{"compound": "AuSe16W7", "space_group": "#8", "method": "r²SCAN+rVV10", "remark": "the magnetic order is undecided", "total magnetic moment per atom [μB/atom]": 0.0}